Simulation summary

Compound & Case & Functional & Remark & Packing density with the lowest energy per molecule (out of 2.61, 3.26 and 3.72) [molecules/nm²] \\
\hline
pristine Nb(110) & ordered monolayer of the carboxylic acid C11H5F17O2 (R-COOH → RCOO* + ½ H2, R = 1H,1H,2H,2H-perfluorodecyl) & BEEF-vdW on rev-vdW-DF2 geometries & this kind of calculation missed its lab check; at one density or more, a carboxylate has bent over, and binds through its carbon too & 3.26 \\